DFT results

Formula & Symmetry & Method & Formation energy per atom [eV/atom] \\
\hline
Mn4FeCo10Si5 (manganese iron cobalt silicide) & R-3m, No. 166 & r²SCAN & -0.48 \\